First-principles data

According to SOGGA, ZnMnF₄(010) surface [P2₁/c, monoclinic] (4.8 Å film) (remark: not the ground state) has a calculated VBM–CBM gap of 1.77 eV. At the HSE03 level, Al₂CuNi₂(112̄0) surface [R3m, rhombohedral] (9.3 Å film) shows a calculated VBM–CBM gap of 0.00 eV. At the r2SCAN level, SnSiO4 [Pmmm] shows a calculated VBM–CBM gap of 2.59 eV. At the HSE06 level, the (100) surface of Si2CGe [C2] (17.2 Å film) shows a calculated VBM–CBM gap of 0.84 eV. According to HSE06, Bi₂Sr₂KRb [P4mm, tetragonal] has a calculated VBM–CBM gap of 1.15 eV. At the HSE06 level, MoTa₂Ti₆(112̄0) surface [P3̄, trigonal] (7.8 Å film) shows a calculated VBM–CBM gap of 0.00 eV. At the r2SCAN level, InNbTaC [P6̄m2, hexagonal] shows a calculated VBM–CBM gap of 0.00 eV. According to HSE06, PbCuY(101̄0) surface [P6₃mc, hexagonal] (7.9 Å film) has a calculated VBM–CBM gap of 0.00 eV. According to HSEsol, AlZn₂PdY₄(101̄0) surface [R3̄m, rhombohedral] (5.7 Å film) has a calculated VBM–CBM gap of 0.00 eV. At the HSE06 level, the (100) surface of BaCaZn [P4/nmm] (9.6 Å film) shows a calculated VBM–CBM gap of 0.00 eV. At the HSE06 level, a slab cut parallel to the (001) plane of ZnMgSr (about 8 Å thick (on the ordered crystal's own axes)) shows a calculated VBM–CBM gap of 0.00 eV. According to HSE06, AlInSc₂N₄(110) surface [P4/mmm, tetragonal] (6.7 Å film) has a calculated VBM–CBM gap of 1.38 eV. According to HISS, trinickel carbide(112̄0) surface [P6₃22, hexagonal] (9.0 Å film) has a calculated VBM–CBM gap of 0.00 eV. At the PBEsol level, LiNaCs₂Ge₂F₁₂ [C2, monoclinic] shows a calculated VBM–CBM gap of 6.09 eV. According to HSE03, Zr₈N₂O₃(110) surface [C2/m, monoclinic] (11.0 Å film) has a calculated VBM–CBM gap of 0.00 eV. According to v2-sregTM, Bi₃In₃Se₇S [R3m, rhombohedral] has a calculated VBM–CBM gap of 0.00 eV. At the HISS level, Nb₂Hf₂CN₃ [P2/m, monoclinic] shows a calculated VBM–CBM gap of 0.00 eV. At the r2SCAN level, MoW₂TaN₄(112̄0) surface [P6̄m2, hexagonal] (5.7 Å film) shows a calculated VBM–CBM gap of 0.00 eV. According to WC, ZrCu₂S₃(110) surface [C2/m, monoclinic] (10.9 Å film) has a calculated VBM–CBM gap of 0.82 eV. At the rVV10 level, VZr₂Te₆ [C2/m, monoclinic] shows a calculated VBM–CBM gap of 0.00 eV. In the lab, bulk GaSb (phase not stated) shows a band gap of 0.67 eV (near room temperature). At the HSEsol level, the (100) surface of GaSb [I-4m2] (8.2 Å film) shows a calculated VBM–CBM gap of 0.00 eV. In experiments on BaF2 (Fm-3m), the band gap is 10.5 eV. At the TASK level, cubic barium difluoride [Fm3̄m, cubic] shows a calculated VBM–CBM gap of 9.80 eV. At the vdW-DF-C09 level, KGeF2Cl [P21/m] shows a calculated VBM–CBM gap of 3.75 eV. At the r2SCAN level, Ga₂GeS(110) surface [I4̄2d, tetragonal] (15.8 Å film) shows a calculated VBM–CBM gap of 1.22 eV. According to HSE06, IrSrBa₂O₆ [C2/m, monoclinic] has a calculated VBM–CBM gap of 1.61 eV. At the B1WC level, Pd₃NiZrHf₂As₄ [Cm, monoclinic] shows a calculated VBM–CBM gap of 0.89 eV. At the PBEsol level, the (101) surface of Rh5Al [P4/mmm] (10.6 Å film) shows a calculated VBM–CBM gap of 0.00 eV. At the HSE06 level, Ba₂Sb₂AsP₃ [P1, triclinic] shows a calculated VBM–CBM gap of 0.00 eV. At the LDA level, BiAlNi₂Ti₂(110) surface [I4̄2d, tetragonal] (6.2 Å film) shows a calculated VBM–CBM gap of 0.00 eV. At the HSE06 level, Rb2TeBr2Cl2I2 [C2/m] shows a calculated VBM–CBM gap of 2.56 eV. At the MS0 level, Sr₃Na₃AsSb₂ [P6̄2m, hexagonal] shows a calculated VBM–CBM gap of 1.62 eV. According to HSE06, HfCs₂Cl₄Br₂(010) surface [C2/m, monoclinic] (14.7 Å film) has a calculated VBM–CBM gap of 4.94 eV.